Calculated properties

## bare α-Al2O3(0001), surface Al atom (bonded to 3 O, and to C of the adsorbate; 0.5 Å above the adsorbate-free surface's top heavy atom) beside reacted ZnEt2 (split into C2H5Zn (on O) and C2H5 (on Al)), coverage 0.73 per nm²
r2SCAN ΔSCF on r2SCAN+rVV10 geometries results
remark: its lab check passed, but had no case like this; its calibration, in a metal, may not carry over; other products may be lower
core-level Al 2p3/2 binding energy (from the vacuum level of the adsorbate-free surface, calibrated to one measured line): 77.26 eV